Compound	Symmetry	Method	Remark	Formation energy from the elements [eV atom⁻¹]
SrLaAu<sub>2</sub>P<sub>2</sub>	P-3m1, trigonal	HSE06 hybrid DFT	doubtful: it includes the strain energy of another functional's geometry	-1.04